Task: estimate the r²SCAN+rVV10 on r²SCAN geometries result for brittle cleavage along a (10-10) sheet of Pt solutes occupying Ta lattice sites in tantalum nitride in P-6m2 (WC-type lattice, Pt density 2.95 nm⁻² or 1 in 4 primitive plane cells, charge-neutral cell, cut between atomic layers 1.70 Å apart, exposing N on one side and Ta on the other) (remark: not checked against measurements; r2SCAN probably overstates the clean faces' magnetism).
Answer: change in unrelaxed cleavage energy per Pt atom with respect to the pristine crystal -4.90 eV, critical stress σ<sub>c</sub> for rigid cleavage, estimated at the r²SCAN peak-stress opening 44.1 GPa and relative change in cohesive strength vs. the pure crystal (estimated at the r2SCAN peak-stress separation) -32.1 %